Calculated properties

1. gaseous WH3, name: tungsten trihydride: ωB97M-V//ωB97X-D3(BJ) spin multiplicity of the ground state 4
2. gaseous B(PH3)⁺, cation of: (phosphine)boron: ωB97M-V//ωB97X-D3(BJ) spin multiplicity of the ground state 1
3. gaseous GaH(OtBu)⁻, anion of: (tert-butoxo)hydridogallium: ωB97M-V//ωB97X-D3(BJ) spin multiplicity of the ground state 1
4. gaseous MoO(acac)⁺, cation of: (acetylacetonato)oxomolybdenum: ωB97M-V//ωB97X-D3(BJ) spin multiplicity of the ground state 3